Computed values

Ba2Pt3 (R-3m) was studied in MACE-MPA-0 (machine-learned potential), where its elastic stiffness c44 equals 23.09 GPa, its Poisson's ratio from the Hill-averaged bulk and shear moduli equals 0.330, its longitudinal wave velocity of the polycrystalline aggregate equals 3.035 km/s, its transverse acoustic velocity v_T in polycrystalline form equals 1.530 km/s and its elastic Debye temperature θ_D equals 166.1 K.